First-principles data

Formula  Symmetry  Functional  Hyperbolic bandwidth [eV]  avg. Im ε$_{inter}$ for λ from 800 to 2500 nm
CaRhSn$_{3}$  I4mm, no. 107  DFT-r2SCAN  0.00  42
La2AgGa  P4/mmm  DFT-r2SCAN  0.00  39
HoHg$_{3}$  P6$_{3}$/mmc, no. 194  DFT-r2SCAN  0.00  50
Cu$_{2}$Zn$_{2}$Ga  C2/m, no. 12  DFT-r2SCAN  0.00  32
Sr$_{2}$NiSn$_{6}$  Amm2, no. 38  DFT-r2SCAN  0.00  27
YMg2Zn  Cmcm  DFT-r2SCAN  0.00  51
LaRhSi$_{3}$  I4mm, no. 107  DFT-r2SCAN  0.00  32
Y$_{2}$Pd$_{5}$In  I4mm, no. 107  DFT-r2SCAN  0.00  48
Mg$_{4}$AuBi  Pmc2$_{1}$, no. 26  DFT-r2SCAN  0.00  33
Co$_{8}$Zn  I4/mmm, no. 139  DFT-r2SCAN  0.00  40
Nb$_{2}$RhAu  P4/mmm, no. 123  DFT-r2SCAN  0.00  50
LaPd3Pt2  P6/mmm  DFT-r2SCAN  0.00  33
Zr$_{2}$Ni$_{9}$Al  P4/mmm, no. 123  DFT-r2SCAN  0.00  35
Sc$_{5}$ZnAl$_{4}$  P4/mmm, no. 123  DFT-r2SCAN  0.00  19
ScZn$_{8}$  I4/mmm, no. 139  DFT-r2SCAN  0.00  66
Mg$_{3}$ZnGa  P1, no. 1  DFT-r2SCAN  0.00  85